Simulation summary

* cubic TiC (Fm-3m), C lattice sites left vacant at random, concentration 6% on the carbon sublattice, 2.9 per 100 sites overall: GGA-PBEsol RMS atomic displacement from lattice sites 0.04 Å, largest principal strain against the perfect crystal at equal volume (in any cell, uncertain by up to 2 points) 0.1 %